Calculated properties

Y2Ir2Co (space group Immm), at 5 GPa / DFT (PBEsol) / calculated band gap Eg 0.0 eV
Fe12GaGe3 (space group Imm2), AFM, alternating (010) planes / DFT (PBEsol) / calculated band gap Eg 0.0 eV
CH7Ga3O (space group P-1), biaxially strained by -3.6% in the (010) plane / r2SCAN+D3(BJ) / calculated band gap Eg 3.0 eV
Cu2In5 (space group C2/m) / DFT (PBEsol) / calculated band gap Eg 0.0 eV